Calculated properties

Te-site Nb (Nb$_{\mathrm{Te}}$) in a sheet of ZrTeS$_4$ (site fraction 1/6) was studied in HSE06 (remark: doubtful), where its E$_{vac}$ − E$_{CBM}$ equals 4.90 eV.